PET-OMat-S (machine-learned potential) run on TaNb2CN2 [P3m1] finished: B0 = 304 GPa
optB88-vdW run on PtS₂ (platinum(IV) sulfide) [P3̄m1], nanosheet, 4-layer slab finished: electron affinity = 5.1 eV
MS2 run on LiGaSe2 [I-42d] finished: electron effective mass m* = 0.28 m_0
PBE+D4 run on BaMg₂P₂ (112̄0) surface [P3̄m1], 6.6 Å slab finished: ionization energy = 3.9 eV
r2SCAN+D3(BJ) run on Sb₂Te₃ (antimony(III) telluride) [R3̄m], nanosheet, 1L finished: direction-averaged hole mass mh (harmonic mean) = 0.210 m_0
GGA-PBE run on Cd₃SSe₂ (100) surface [I4̄m2], 8.6 Å slab finished: calculated electronic band gap = 1.4 eV
DFT-LDA run on TaMoSe₄ [Cm] finished: electronic density of states near the Fermi level (within about 0.4 eV) = 0.559 states/eV per atom
GGA-PBE run on Ti (titanium) [Cmmm], Hf substitutional (Hf_Ti) (14-fold site), (101̄0)-oriented, in-plane biaxial strain of +3%, 1 of 36 sites doped finished: lattice parameter a = 4.717 Å, b lattice parameter = 7.810 Å, lattice parameter c = 2.916 Å, mean dopant–neighbour distance over the 14 closest atoms = 3.049 Å, volume change per atom = 0.464 %